Calculated properties

HSEsol gives a (100)-oriented surface of HfRuPdGa [I-4m2, no. 119] (slab thickness = 8.4 Å) a near-Fermi-level density of states (DOS, window half-width ≈ 0.2 eV) of 0.390 states/eV per atom.
HSE06 hybrid DFT gives a (11-20) surface slab of ScCu₄P₂ (~8 Å thick, indexed on the ordered crystal's axes, outermost Cu replaced by Au) a near-Fermi-level density of states (DOS, window half-width ≈ 0.2 eV) of 0.131 states/eV per atom.